| compound | space group | case | functional | remark | result |
|---|---|---|---|---|---|
| Mn3Fe2Co2 | R-3m | (10-11) face, 10.5 Å thick film | MEAM (force field) | - | surface energy 1.9 J/m2 |
| Ta5Co | Cmmm | (100) face, 9.1 Å thick film | HSE | - | calculated band gap 0.0 eV |
| ordered Ga0.8Al0.2Sb | Cm | neutral v_{Ga} (site 2 of 4), 30-atom supercell, referenced to the pure elements | GGA-PBEsol | doubtful | defect formation energy 1.9 eV |
| AuIn2SnBi | P3m1 | (11-20) face, 4.5 Å thick film | HSE | doubtful | density of states within about 0.2 eV of the Fermi level 0.370 states/eV per atom |